Relaxed structures from a DFT study of Cl on Se's site next to a vacancy of Se in WSe2 (P63/mmc); 2H polytype, at the measured lattice

They can include metastable forms, forms that only their symmetry keeps from distorting, and reference structures, such as a clean host or a free molecule. Many lattices were held, and may come from another functional. Learned potentials proposed many of the starting structures, and made any amorphous part.

A supercell with the defect (1 Cl, 46 Se and 24 W atoms, charge +1), relaxed in r2SCAN:
71
Lattice="-9.846 5.6846 0 -9.846 -5.6846 0 3.282 0 12.96" pbc="T T T"
Se -8.193 -4.737 1.565
Se -13.119 -1.894 1.566
Se -9.839 -1.895 1.564
Se -6.553 -1.899 1.566
Se -3.274 -1.904 1.571
Se -11.487 0.949 1.568
Se -8.198 0.947 1.562
Se -4.912 0.943 1.565
Se -1.634 0.943 1.564
Se -14.752 0.951 1.571
Se -9.838 3.789 1.564
Se -6.553 3.791 1.564
W -9.836 -3.791 3.229
W -6.551 -3.791 3.234
W -14.757 -0.946 3.233
W -11.477 -0.947 3.232
W -8.194 -0.948 3.228
W -4.912 -0.95 3.234
W -1.632 -0.95 3.233
W -13.117 1.895 3.244
W -9.837 1.894 3.227
W -6.553 1.895 3.228
W -3.271 1.894 3.23
W -8.193 4.736 3.23
Se -8.197 -4.739 4.896
Se -13.118 -1.898 4.898
Se -9.835 -1.896 4.895
Se -6.556 -1.896 4.898
Se -3.273 -1.893 4.904
Se -14.763 0.945 4.904
Se -11.472 0.946 4.9
Se -8.195 0.947 4.892
Se -4.914 0.948 4.896
Se -1.631 0.947 4.897
Se -9.835 3.788 4.894
Se -6.553 3.787 4.896
Cl -9.853 1.895 7.998
Se -9.851 -3.779 8.07
Se -6.57 -3.785 8.076
Se -14.78 -0.95 8.067
Se -4.92 -0.95 8.073
Se -1.612 -0.958 8.054
Se -11.497 -0.916 8.051
Se -8.203 -0.911 8.058
Se -13.109 1.874 8.05
Se -6.597 1.874 8.06
Se -3.287 1.891 8.076
Se -8.241 4.724 8.056
W -8.22 -4.743 9.734
W -13.131 -1.885 9.731
W -9.853 -1.855 9.716
W -6.573 -1.882 9.736
W -3.25 -1.918 9.715
W -14.764 0.946 9.732
W -4.939 0.943 9.736
W -1.639 0.937 9.734
W -11.377 1.016 9.671
W -8.336 1.018 9.679
W -9.854 3.651 9.675
W -6.598 3.776 9.717
Se -9.851 -3.767 11.391
Se -6.567 -3.788 11.401
Se -14.787 -0.955 11.391
Se -4.906 -0.959 11.392
Se -1.58 -1.033 11.37
Se -11.454 -0.851 11.369
Se -8.252 -0.847 11.369
Se -13.03 1.879 11.37
Se -6.671 1.885 11.366
Se -3.283 1.894 11.401
Se -8.272 4.656 11.367

A supercell with the defect (1 Cl, 46 Se and 24 W atoms, charge +1), relaxed in HSE06:
71
Lattice="-9.846 5.6846 0 -9.846 -5.6846 0 3.282 0 12.96" pbc="T T T"
Se -8.19 -4.738 1.577
Se -13.117 -1.893 1.579
Se -9.835 -1.895 1.576
Se -6.55 -1.898 1.579
Se -3.271 -1.902 1.582
Se -11.483 0.949 1.58
Se -8.194 0.947 1.574
Se -4.909 0.944 1.577
Se -1.631 0.944 1.577
Se -14.75 0.951 1.582
Se -9.835 3.79 1.576
Se -6.55 3.791 1.577
W -9.833 -3.791 3.228
W -6.549 -3.791 3.233
W -14.755 -0.945 3.233
W -11.473 -0.947 3.232
W -8.191 -0.948 3.228
W -4.909 -0.949 3.233
W -1.629 -0.949 3.232
W -13.115 1.895 3.242
W -9.834 1.895 3.226
W -6.55 1.895 3.228
W -3.268 1.895 3.23
W -8.191 4.736 3.23
Se -8.193 -4.739 4.883
Se -13.115 -1.896 4.884
Se -9.832 -1.897 4.882
Se -6.553 -1.895 4.885
Se -3.269 -1.893 4.889
Se -14.759 0.946 4.89
Se -11.469 0.946 4.885
Se -8.193 0.947 4.878
Se -4.911 0.948 4.883
Se -1.628 0.947 4.883
Se -9.832 3.788 4.88
Se -6.551 3.788 4.883
Cl -9.857 1.894 8.032
Se -9.854 -3.78 8.082
Se -6.574 -3.785 8.088
Se -4.923 -0.951 8.085
Se -1.614 -0.957 8.066
Se -14.784 -0.95 8.077
Se -11.501 -0.915 8.063
Se -8.205 -0.91 8.07
Se -13.11 1.872 8.062
Se -6.601 1.873 8.071
Se -3.291 1.891 8.088
Se -8.246 4.724 8.069
W -8.223 -4.744 9.733
W -13.134 -1.884 9.731
W -9.856 -1.855 9.715
W -6.576 -1.881 9.735
W -3.253 -1.918 9.714
W -14.766 0.946 9.731
W -4.943 0.942 9.735
W -1.641 0.937 9.733
W -11.384 1.013 9.674
W -8.335 1.016 9.681
W -9.857 3.655 9.677
W -6.601 3.775 9.716
Se -9.854 -3.767 11.379
Se -6.57 -3.788 11.386
Se -14.792 -0.955 11.377
Se -4.909 -0.96 11.38
Se -1.586 -1.029 11.358
Se -11.458 -0.855 11.358
Se -8.254 -0.852 11.356
Se -13.037 1.88 11.359
Se -6.67 1.886 11.354
Se -3.287 1.895 11.386
Se -8.272 4.659 11.355

A supercell with the defect (1 Cl, 46 Se and 24 W atoms, charge +1), relaxed in PBEsol:
71
Lattice="-9.846 5.6846 0 -9.846 -5.6846 0 3.282 0 12.96" pbc="T T T"
Se -8.19 -4.737 1.563
Se -13.117 -1.893 1.563
Se -9.835 -1.896 1.561
Se -6.549 -1.9 1.563
Se -3.271 -1.901 1.569
Se -14.751 0.95 1.57
Se -11.483 0.949 1.566
Se -8.194 0.948 1.558
Se -4.909 0.944 1.562
Se -1.631 0.943 1.562
Se -9.836 3.79 1.561
Se -6.55 3.791 1.561
W -9.832 -3.791 3.23
W -6.548 -3.791 3.235
W -14.754 -0.946 3.234
W -11.473 -0.947 3.233
W -8.19 -0.948 3.228
W -4.909 -0.949 3.235
W -1.628 -0.948 3.234
W -13.114 1.896 3.244
W -9.833 1.895 3.227
W -6.55 1.895 3.228
W -3.267 1.895 3.231
W -8.19 4.737 3.231
Se -8.194 -4.739 4.901
Se -13.115 -1.897 4.902
Se -9.832 -1.895 4.898
Se -6.553 -1.895 4.903
Se -3.27 -1.892 4.908
Se -14.759 0.946 4.909
Se -11.469 0.946 4.903
Se -8.192 0.947 4.894
Se -4.91 0.949 4.899
Se -1.627 0.948 4.901
Se -9.832 3.789 4.897
Se -6.55 3.788 4.9
Se -1.616 -0.954 8.047
Se -11.502 -0.917 8.044
Se -13.114 1.872 8.043
Cl -9.856 1.894 8.04
Se -8.245 4.727 8.05
Se -9.855 -3.779 8.065
Se -6.573 -3.786 8.068
Se -14.784 -0.951 8.061
Se -4.922 -0.951 8.068
Se -8.203 -0.914 8.052
Se -6.598 1.871 8.054
Se -3.291 1.891 8.068
W -8.221 -4.743 9.731
W -13.133 -1.887 9.728
W -9.856 -1.854 9.714
W -6.577 -1.885 9.734
W -3.252 -1.919 9.713
W -14.768 0.948 9.729
W -4.941 0.944 9.734
W -1.645 0.937 9.732
W -11.389 1.01 9.671
W -8.33 1.011 9.68
W -9.859 3.661 9.675
W -6.603 3.774 9.715
Se -9.854 -3.766 11.391
Se -6.569 -3.789 11.403
Se -14.792 -0.956 11.39
Se -4.908 -0.961 11.393
Se -1.587 -1.026 11.373
Se -11.462 -0.857 11.372
Se -8.251 -0.856 11.371
Se -13.041 1.878 11.373
Se -6.666 1.885 11.369
Se -3.286 1.895 11.403
Se -8.272 4.664 11.368

A supercell with the defect (1 Cl, 46 Se and 24 W atoms, charge +1), relaxed in RPBE:
71
Lattice="-9.846 5.6846 0 -9.846 -5.6846 0 3.282 0 12.96" pbc="T T T"
Se -8.193 -4.737 1.54
Se -13.12 -1.893 1.541
Se -9.839 -1.895 1.539
Se -6.552 -1.9 1.542
Se -3.274 -1.904 1.543
Se -11.488 0.949 1.542
Se -8.197 0.947 1.537
Se -4.913 0.942 1.54
Se -1.634 0.942 1.54
Se -14.753 0.951 1.544
Se -9.839 3.789 1.538
Se -6.552 3.79 1.54
W -9.835 -3.791 3.228
W -6.55 -3.792 3.232
W -4.91 -0.95 3.233
W -1.632 -0.951 3.231
W -14.757 -0.945 3.232
W -11.477 -0.947 3.231
W -8.194 -0.949 3.227
W -13.118 1.895 3.241
W -9.837 1.894 3.225
W -6.552 1.894 3.227
W -3.271 1.895 3.229
W -8.193 4.736 3.228
Se -8.197 -4.74 4.919
Se -13.118 -1.898 4.92
Se -9.836 -1.897 4.918
Se -6.556 -1.896 4.92
Se -3.273 -1.893 4.927
Se -14.762 0.946 4.927
Se -11.474 0.945 4.92
Se -8.196 0.946 4.914
Se -4.913 0.948 4.919
Se -1.631 0.946 4.918
Se -9.835 3.788 4.914
Se -6.554 3.787 4.918
Se -1.614 -0.953 8.031
Se -14.78 -0.95 8.047
Se -11.499 -0.919 8.029
Se -8.2 -0.914 8.036
Se -13.113 1.874 8.027
Cl -9.853 1.895 7.988
Se -6.593 1.873 8.038
Se -8.24 4.729 8.035
Se -9.851 -3.779 8.05
Se -6.571 -3.785 8.055
Se -4.921 -0.951 8.052
Se -3.287 1.892 8.053
W -8.218 -4.743 9.738
W -13.13 -1.886 9.734
W -9.853 -1.855 9.718
W -6.574 -1.883 9.74
W -3.25 -1.917 9.717
W -14.764 0.949 9.735
W -4.938 0.944 9.739
W -1.641 0.938 9.737
W -11.38 1.015 9.671
W -8.333 1.016 9.679
W -9.856 3.654 9.675
W -6.598 3.775 9.719
Se -9.852 -3.765 11.417
Se -6.566 -3.788 11.428
Se -14.789 -0.955 11.415
Se -4.904 -0.96 11.418
Se -1.58 -1.031 11.395
Se -11.455 -0.85 11.394
Se -8.252 -0.847 11.394
Se -13.029 1.879 11.395
Se -6.67 1.884 11.391
Se -3.283 1.895 11.428
Se -8.273 4.656 11.391
